Computed values

| compound | functional | remark | log10 of an upper bound on the high-pressure rate constant in s⁻¹ at 200 °C | log10 of an upper bound on the high-pressure rate constant in s⁻¹ at 300 °C | log10 of an upper bound on the high-pressure rate constant in s⁻¹ at 400 °C |
|---|---|---|---|---|---|
| gas-phase reaction Al(iPrCp)3 → Al(iPrCp)2 + iPrCp | a collision-limit estimate on r2SCAN-D4//PBE0-D3(BJ) | not checked against measurements | -6.4 | -1.5 | 2.0 |